Computed values

| Crystal | Symmetry | Functional | Birefringence | Refractive index (RI) |
|---|---|---|---|---|
| AsP4 | Cmc21 | HSEsol, of the electrons alone, at long wavelengths | 0.598 | 2.686 |
| Ca2RhVO6 | P21/c | r2SCAN+U, of the electrons alone, at long wavelengths | 0.105 | 3.364 |